Calculated properties

At the PET-MAD-S 1.6 (machine-learned potential) level, In2AlNAs2 in Imm2 shows a volume of 21 Å³ per atom. According to GGA-PBE, ordered Ge0.5Si0.5O2 in Cc, No. 9 (remark: doubtful) has a hole mass (harmonic mean over directions) of 4.410 m_e.